Simulation summary

r²SCAN with HSE06 band edges run on orthorhombic CsTaB2O6 (Pmn2_1, #31), fluorine atom occupying an oxygen lattice site (F_O), site 2a at 0 0.04 0.38 (remark: further charges may be stable) finished: charge-state transition level (0/1+) referenced to the VBM = 4.32 eV, charge-state transition level (0/1+) under the CBM = 0.62 eV
DD-RSH-CAM run on rhombohedral LiSbF6 (lithium antimony hexafluoride) (R-3, #148), sulfur atom occupying a fluorine lattice site (S_F) (remark: further charges may be stable) finished: charge-state transition level (2+/3+) referenced to the VBM = 5.49 eV, charge-state transition level (2+/3+) under the CBM = 7.15 eV, charge-state transition level (1+/2+) referenced to the VBM = 6.12 eV, charge-state transition level (1+/2+) under the CBM = 6.51 eV, charge-state transition level (0/1+) referenced to the VBM = 6.29 eV, charge-state transition level (0/1+) under the CBM = 6.34 eV
r²SCAN with HSE06 band edges run on tetragonal Y2Mo3O12 (yttrium molybdate) (P-42_1m, #113), cobalt atom occupying a molybdenum lattice site (Co_Mo), site 4e at 0.21 0.71 0.64 finished: charge-state transition level (3-/2-) referenced to the VBM = 4.82 eV, charge-state transition level (3-/2-) under the CBM = 0.20 eV
DD-RSH-CAM run on monoclinic Sr2Zr3O8 (C2/m, #12), oxygen vacancy (V_O), site 4i at 0.4 0 0.55 (remark: further charges may be stable) finished: charge-state transition level (1+/2+) referenced to the VBM = 4.60 eV, charge-state transition level (1+/2+) under the CBM = 2.59 eV, charge-state transition level (0/1+) referenced to the VBM = 5.51 eV, charge-state transition level (0/1+) under the CBM = 1.68 eV
r²SCAN run on Si (elemental silicon), platinum–bismuth defect pair (Pt_Si–Bi_Si) finished: charge-state transition level (0/1+) referenced to the VBM = 0.30 eV
HSE run on monoclinic La5O2NS4 (C2/m, #12), fluorine atom occupying an oxygen lattice site (F_O), site 4i at 0.5 0 0.09 (remark: further charges may be stable) finished: charge-state transition level (0/1+) referenced to the VBM = 2.23 eV, charge-state transition level (0/1+) under the CBM = 0.04 eV
HSE run on melilite-type Ba2MgGe2O7, antimony atom occupying a germanium lattice site (Sb_Ge) finished: charge-state transition level (0/1+) referenced to the VBM = 3.52 eV, charge-state transition level (0/1+) under the CBM = 2.00 eV, charge-state transition level (1-/0) referenced to the VBM = 3.97 eV, charge-state transition level (1-/0) under the CBM = 1.55 eV
HSE run on tetragonal Ag2AlBSe4 (I-4, #82), selenium vacancy (V_Se) finished: charge-state transition level (0/2+) referenced to the VBM = 0.83 eV, charge-state transition level (0/2+) under the CBM = 1.54 eV, charge-state transition level (1-/0) referenced to the VBM = 1.74 eV, charge-state transition level (1-/0) under the CBM = 0.63 eV, charge-state transition level (2-/1-) referenced to the VBM = 2.30 eV, charge-state transition level (2-/1-) under the CBM = 0.06 eV
HSE run on monoclinic SrMoO4 (strontium molybdate(VI)) (P2_1/c, #14), oxygen vacancy (V_O), site 4e at 0.12 0.65 0.61 finished: charge-state transition level (1+/2+) referenced to the VBM = 3.89 eV, charge-state transition level (1+/2+) under the CBM = 1.85 eV, charge-state transition level (0/1+) referenced to the VBM = 4.16 eV, charge-state transition level (0/1+) under the CBM = 1.59 eV, charge-state transition level (1-/0) referenced to the VBM = 5.37 eV, charge-state transition level (1-/0) under the CBM = 0.37 eV
DD-RSH-CAM run on Li2PdO2 (Immm), interstitial Pd finished: charge-state transition level (2-/1-) referenced to the VBM = 3.70 eV, charge-state transition level (2-/1-) under the CBM = 1.15 eV
HSE run on KCu4AsS4 (P21), interstitial S finished: charge-state transition level (0/1+) referenced to the VBM = 0.15 eV, charge-state transition level (0/1+) under the CBM = 2.10 eV, charge-state transition level (2-/0) referenced to the VBM = 1.54 eV, charge-state transition level (2-/0) under the CBM = 0.71 eV
r²SCAN run on GaN (gallium mononitride), sulfur–cadmium defect pair (S_N–Cd_Ga) finished: charge-state transition level (0/1+) referenced to the VBM = -0.11 eV
r²SCAN with HSE06 band edges run on K2Si2O5 (Cc), K vacancy, site 4a at 0.16 0.22 0.6 (remark: further charges may be stable) finished: charge-state transition level (1-/0) referenced to the VBM = 2.01 eV, charge-state transition level (1-/0) under the CBM = 4.16 eV
r²SCAN with HSE06 band edges run on monoclinic Cu6Zn3Sn3Se4S8 (Cm, #8), nitrogen atom occupying a selenium lattice site (N_Se), site 2a at 0.22 0 0.42 finished: charge-state transition level (1-/0) referenced to the VBM = 0.05 eV, charge-state transition level (1-/0) under the CBM = 0.88 eV
r²SCAN+rVV10 with HSE06 band edges run on tetragonal Ag2InAlSe4 (I-4, #82), silicon atom occupying an aluminum lattice site (Si_Al) finished: charge-state transition level (0/1+) referenced to the VBM = 1.59 eV, charge-state transition level (0/1+) under the CBM = 0.02 eV
HSE run on Ca2NF (Fd-3m), interstitial H finished: charge-state transition level (1-/1+) referenced to the VBM = 1.41 eV, charge-state transition level (1-/1+) under the CBM = 1.58 eV
DD-RSH-CAM run on trigonal Sm2O2(CN2) (P-3m1, #164), hydrogen at an interstitial site (H_i) (remark: 4f levels left out) finished: charge-state transition level (1-/1+) referenced to the VBM = 3.64 eV, charge-state transition level (1-/1+) under the CBM = 2.46 eV
r²SCAN+rVV10 with HSE06 band edges run on monoclinic Hg2PBrCl (C2/m, #12), chlorine vacancy (V_Cl) finished: charge-state transition level (1-/1+) referenced to the VBM = 1.63 eV, charge-state transition level (1-/1+) under the CBM = 0.51 eV
HSE run on tetragonal AgZn2AlSe4 (I-42m, #121), aluminum on the zinc site (Al_Zn) finished: charge-state transition level (0/1+) referenced to the VBM = 2.19 eV, charge-state transition level (0/1+) under the CBM = 0.03 eV
r²SCAN+rVV10 with HSE06 band edges run on triclinic ZnC6H2O4N2·2H2O (P-1, #2), sulfur atom occupying an oxygen lattice site (S_O), site 2i at 0.34 0.63 0.32 finished: charge-state transition level (0/1+) referenced to the VBM = 1.14 eV, charge-state transition level (0/1+) under the CBM = 2.47 eV
HSE run on tetragonal La4Si2O7Se3 (I4_1/amd, #141), selenium on the silicon site (Se_Si) finished: charge-state transition level (2-/0) referenced to the VBM = 1.24 eV, charge-state transition level (2-/0) under the CBM = 2.09 eV, charge-state transition level (4-/2-) referenced to the VBM = 1.99 eV, charge-state transition level (4-/2-) under the CBM = 1.34 eV
r²SCAN+rVV10 with HSE06 band edges run on monoclinic La4N2Se3 (C2/c, #15), manganese atom occupying a lanthanum lattice site (Mn_La), site 8f at 0.16 0.42 0.57 (remark: further charges may be stable) finished: charge-state transition level (1-/0) referenced to the VBM = 1.11 eV, charge-state transition level (1-/0) under the CBM = 1.28 eV
r²SCAN with HSE06 band edges run on triclinic Ti2O(PO4)2 (P-1, #2), aluminum atom occupying a titanium lattice site (Al_Ti), site 2i at 0.14 0.38 0.31 (remark: further charges may be stable) finished: charge-state transition level (1-/0) referenced to the VBM = 1.55 eV, charge-state transition level (1-/0) under the CBM = 3.25 eV
r²SCAN with HSE06 band edges run on cubic ZnBe3Se4 (P-43m, #215), beryllium self-interstitial (Be_i) finished: charge-state transition level (2-/1-) referenced to the VBM = 3.08 eV, charge-state transition level (2-/1-) under the CBM = 0.48 eV